formula; space group; functional; result
monoclinic Ba-Pt compound Ba5Pt; Cm; r²SCAN; "Bader partial charge averaged over Ba sites 0.41 e; Bader partial charge averaged over Pt sites -2.03 e"
LaPdIn; P-62m; r²SCAN; "Bader partial charge averaged over La sites 1.44 e; Bader partial charge averaged over Pd sites -1.23 e; Bader partial charge averaged over In sites -0.20 e"
cristobalite silicon dioxide; P41212; r²SCAN; "Bader partial charge averaged over Si sites 3.37 e; Bader partial charge averaged over O sites -1.68 e"
monoclinic Mg-Ag-Ga compound Mg4AgGa; C2/m; r²SCAN; "Bader partial charge averaged over Mg sites 1.00 e; Bader partial charge averaged over Ag sites -2.07 e; Bader partial charge averaged over Ga sites -1.93 e"
Na2MnSe2S; C2/m; r²SCAN; "Bader partial charge averaged over Na sites 0.85 e; Bader partial charge averaged over Mn sites 1.26 e; Bader partial charge averaged over Se sites -0.93 e; Bader partial charge averaged over S sites -1.09 e"
orthorhombic Sr-Pt-In compound Sr3Pt5In6; Pmmn; r²SCAN; "Bader partial charge averaged over Sr sites 1.38 e; Bader partial charge averaged over Pt sites -1.31 e; Bader partial charge averaged over In sites 0.40 e"
orthorhombic Ca-Ag-In compound Ca6Ag2In; Immm; r²SCAN; "Bader partial charge averaged over Ca sites 1.18 e; Bader partial charge averaged over Ag sites -2.21 e; Bader partial charge averaged over In sites -2.64 e"
Ba8PdAu2N; Cmmm; r²SCAN; "Bader partial charge averaged over Ba sites 0.87 e; Bader partial charge averaged over Pd sites -1.86 e; Bader partial charge averaged over Au sites -1.61 e; Bader partial charge averaged over N sites -1.89 e"
HfCr2CP; Cmcm; r²SCAN; "Bader partial charge averaged over Hf sites 1.93 e; Bader partial charge averaged over Cr sites 0.71 e; Bader partial charge averaged over C sites -1.84 e; Bader partial charge averaged over P sites -1.51 e"
orthorhombic Y-Pt-Zn compound Y2Pt4Zn5; Fmmm; r²SCAN; "Bader partial charge averaged over Y sites 1.83 e; Bader partial charge averaged over Pt sites -1.21 e; Bader partial charge averaged over Zn sites 0.23 e"
monoclinic cerium niobate; C2/c; r2SCAN+U; "Bader partial charge averaged over Ce sites 2.24 e; Bader partial charge averaged over Nb sites 2.78 e; Bader partial charge averaged over O sites -1.25 e"
monoclinic lithium yttrium silver telluride LiY2AgTe4; P2/m; r2SCAN+rVV10; "Bader partial charge averaged over Li sites 0.91 e; Bader partial charge averaged over Ag sites 0.32 e; Bader partial charge averaged over Y sites 1.86 e; Bader partial charge averaged over Te sites -1.24 e"
cubic ruthenium zirconium silicide Ru2ZrSi; Fm-3m; r²SCAN; "Bader partial charge averaged over Ru sites -0.85 e; Bader partial charge averaged over Zr sites 1.61 e; Bader partial charge averaged over Si sites 0.09 e"
hexagonal Mn3SbO8; P63mc; r2SCAN+U; "Bader partial charge averaged over Mn sites 1.96 e; Bader partial charge averaged over Sb sites 3.03 e; Bader partial charge averaged over O sites -1.11 e"
monoclinic Sc-Pd-Sn compound Sc3PdSn3; C2/m; r²SCAN; "Bader partial charge averaged over Sc sites 1.49 e; Bader partial charge averaged over Pd sites -1.22 e; Bader partial charge averaged over Sn sites -1.08 e"
C12H9Cl2CuN3S; Cc; r2SCAN+rVV10; "Bader partial charge averaged over Cu sites 1.02 e; Bader partial charge averaged over C sites 0.20 e; Bader partial charge averaged over N sites -1.33 e; Bader partial charge averaged over H sites 0.14 e; Bader partial charge averaged over S sites 0.60 e; Bader partial charge averaged over Cl sites -0.64 e"